First-principles data

Crystal; Symmetry; Case; measured; Functional; Remark; Result
lautite (CuAsS); Pnma; Al substituting for As, 1 in 8; -; r2SCAN+D3(BJ); -; N(E) within ~0.4 eV of EF 0.141 states/eV per atom
SnGe5N8; Pm; -; -; DFT (PBE); doubtful: it includes the strain energy of another functional's geometry; enthalpy of mixing ΔH_mix from the P63/m end members Sn3N4 and Ge3N4 38.11 meV atom⁻¹
Li7Sn2; Cmmm; (110) surface, 11.9 Å film; -; DFT (PBE); -; surface formation energy 1.07 J m⁻²
ordered Si0.25Ge1.75Mo; Pm; -; -; rSCAN; -; N(E) within ~0.4 eV of EF 0.121 states/eV per atom
Al1 B3 Ga1 N2 P3; Cm; -; -; DFT (PBEsol); doubtful: the cell and its end members may not have kept one structure; enthalpy of mixing ΔH_mix from the Cm end members Al2B3N2P3 and Ga2B3N2P3 32.52 meV atom⁻¹
Fe1 Li1 O2(11-20) slab; R-3m; 5.6 Å film; -; r2SCAN meta-GGA; -; "N(E) within ~0.2 eV of EF 0.561 states/eV per atom; spin polarisation near the Fermi level 16.50 %; largest local magnetic moment (spin contribution) 3.518 μB"
ordered Mg0.8Zn0.2O; -; (100)-oriented film, about 13 Å thick ({211} on the underlying cubic axes), with Sn for the outermost Mg; -; r2SCAN meta-GGA; -; valence band maximum below the vacuum level 5.41 eV
ordered SrHf0.5Ti0.5O3; P4mm; -; -; SevenNet-l3i5 (machine-learned potential); -; average volume per atom 13.4 Å^3/atom
ordered InSe0.5S0.5; P3m1; two-dimensional structure, 1 layer; -; r2SCAN+D3(BJ); doubtful; E_vac − E_CBM 4.37 eV
Al1 Cu1 Ti2; P4/mmm; neutral H_i defect, 32-atom cell, from the pure elements; -; DFT-LDA; doubtful: it includes the strain energy of another functional's geometry; formation energy E_f -0.75 eV
antifluorite Li2Se; Fm-3m; -; formation enthalpy = -434.1 kJ/mol (298.15 K); DFT (PBEsol); -; E_f -1.25 eV/atom
Ge2 Se2 Sn1 Te1(11-20) slab; P3m1; 6.2 Å film; -; optB88-vdW; doubtful: it includes the strain energy of another functional's geometry; surface formation energy 0.48 J m⁻²
Al4 In1 N6 Sc1; Cm; -; -; DFT (PBEsol); -; computed band gap 2.33 eV
AgCu2AuSn2; I4mm; (100) surface, 4.1 Å film; -; PET-MAD-S 1.6 (machine-learned potential); -; surface formation energy 0.82 J m⁻²
L11 PtPd(11-20) slab; -; 5.6 Å film; -; DFT (PBE); -; N(E) within ~0.2 eV of EF 1.986 states/eV per atom
zinc-blende GaSb; F-43m; (110) surface, 13.2 Å film; -; PBE+D3; doubtful: it includes the strain energy of another functional's geometry; surface formation energy 0.63 J m⁻²